First-principles data

When Cu2CdSiS4 (Pmn21) is calculated with r²SCAN, the largest principal effective mass of holes is 2.72 m₀, the vertical energy spacing from the valence band edge to the next band below is 0.15 eV, the minimum direct CB1–CB2 splitting near the CBM is 0.63 eV and the minimum energy spacing between the highest and second-highest valence bands near the band edge is 0.08 eV.